## fluorinated α-Al2O3(0001) with 15.3 F/nm², top Al atom (originally bonded to 3 O and 3 F) carrying 2 HCOO (the surface has 2 F fewer), surface unit cell of 1.37 nm²
r²SCAN+rVV10 results
Al Bader charge: 2.61 e
total net charge on the ligands (Bader): -1.71 e
outward displacement Δz of the aluminum atom: 0.04 Å
shortest Al–surface bond length: 1.77 Å
number of surface atoms still bonded to the Al atom: 4